Calculated properties

Compound  Symmetry  Case  Method  Remark  Result
tetragonal Ga2CoIr2CrTi2  P-4m2  substitutional vanadium impurity at the Cr site, 1 in 4  r2SCAN meta-GGA  -  density of states within about 0.4 eV of the Fermi energy 0.431 states/eV per atom; maximum atom-resolved spin moment 2.966 Bohr magnetons
rhombohedral CuAuRh2Sc4  R-3m  point defect Ni_Cu, 1 in 4  EV93  -  density of states within about 0.4 eV of the Fermi energy 0.644 states/eV per atom
triclinic BiPd8Pt2  P-1  point defect V_Pd^0 (site 3 of 4), 33-atom cell  DFT (PBEsol)  -  density of states within about 0.4 eV of the Fermi energy 1.191 states/eV per atom
tetragonal Cu2AgMg3  P4/mmm  -  DFT-LDA  -  density of states within about 0.4 eV of the Fermi energy 0.285 states/eV per atom
TaSi2  P3212  Ir substituting for Si, 1 in 18  r2SCAN meta-GGA  -  density of states within about 0.4 eV of the Fermi energy 0.329 states/eV per atom
tetragonal ZnNiPtTi  I-4m2  -  HSEsol  doubtful: the average over energy may be far from the value at the Fermi level itself, and can even change the other way  density of states within about 0.4 eV of the Fermi energy 0.240 states/eV per atom
Ba2SrCu3As3  R32  -  DFT (PBEsol)  -  density of states within about 0.4 eV of the Fermi energy 0.303 states/eV per atom; Voigt–Reuss–Hill shear modulus 37.91 GPa; VRH Young's modulus 94.25 GPa; maximum phonon frequency at Γ (simulation cell) 220.4 cm⁻¹; ΔE_mix vs. P-6m2 SrCuAs and P-6m2 BaCuAs 8.729 meV/atom; Poisson's ratio (Hill) 0.243
tetragonal La2Ca4As3O2  I4/mmm  point defect O_i^0, 44-atom cell  r2SCAN meta-GGA  doubtful  density of states within about 0.4 eV of the Fermi energy 0.149 states/eV per atom